Simulation summary

the gas-phase reaction Mg(mmp)2 → Mg(mmp) + mmp, mmp: 1-methoxy-2-methyl-2-propoxo by a collision-limit estimate on PBE0-D3(BJ) (remark: not checked against measurements) => log10 of an upper bound on the high-pressure rate constant in s⁻¹ at 200 °C -29.4, log10 of an upper bound on the high-pressure rate constant in s⁻¹ at 300 °C -20.5, log10 of an upper bound on the high-pressure rate constant in s⁻¹ at 400 °C -14.3
the gas-phase reaction SbCl2(NEt2) → SbCl2 + NEt2 by a collision-limit estimate on CCSD(T)//PBE0-D3(BJ) (remark: not checked against measurements) => log10 of an upper bound on the high-pressure rate constant in s⁻¹ at 200 °C -7.1, log10 of an upper bound on the high-pressure rate constant in s⁻¹ at 300 °C -2.5, log10 of an upper bound on the high-pressure rate constant in s⁻¹ at 400 °C 0.7
gas-phase reaction BMe2(NEtMe) → BMe(NEtMe) + Me by a collision-limit estimate on CCSD(T)//PBE0-D3(BJ) (remark: not checked against measurements) => log10 of an upper bound on the high-pressure rate constant in s⁻¹ at 200 °C -27.7, log10 of an upper bound on the high-pressure rate constant in s⁻¹ at 300 °C -19.6, log10 of an upper bound on the high-pressure rate constant in s⁻¹ at 400 °C -13.8
gas-phase reaction [Sn(OMe)2]2 → 2 Sn(OMe)2 by a collision-limit estimate on ωB97M(2)//PBE0-D3(BJ) (remark: not checked against measurements) => log10 of an upper bound on the high-pressure rate constant in s⁻¹ at 200 °C 1.0, log10 of an upper bound on the high-pressure rate constant in s⁻¹ at 300 °C 4.2, log10 of an upper bound on the high-pressure rate constant in s⁻¹ at 400 °C 6.5